amorphous SiO2 with 4.1 OH per nm², tricarbonyl(1,3-cyclohexadiene)ruthenium adsorbed on a full inhibitor layer of butylphosphonic acid (bound by BuPO3H2 + OH* → PC4H10O3* + H2O; 3.4 per nm²), 1.45 nm² cell / transition-state theory on optB88-vdW//r2SCAN+rVV10 (remark: not checked against measurements; one patch of a glass that a learned potential made; the slab has a lower form; with estimated vibrations) / Arrhenius activation energy of molecular desorption (250 °C): 0.77 eV / log10 of the rate constant of molecular desorption in s⁻¹ (150 °C): 8.8 / log10 of the rate constant of molecular desorption in s⁻¹ (250 °C): 10.6 / log10 of the rate constant of molecular desorption in s⁻¹ (350 °C): 11.8
amorphous HfO2 surface bearing 6.7 OH groups per nm², dimethylbis(methylcyclopentadienyl)hafnium adsorbed on a full inhibitor layer of acetic acid (bound by AcOH + OH* → C2H3O2* + H2O; 6.7 per nm²), less one molecule per cell,, 1.19 nm² surface unit cell / transition-state theory on ωB97M-V//r2SCAN+rVV10 (remark: not checked against measurements; one patch of a glass that a learned potential made; with estimated vibrations) / Arrhenius activation energy of molecular desorption (250 °C): 0.84 eV / log10 of the rate constant of molecular desorption in s⁻¹ (150 °C): 8.4 / log10 of the rate constant of molecular desorption in s⁻¹ (250 °C): 10.3 / log10 of the rate constant of molecular desorption in s⁻¹ (350 °C): 11.6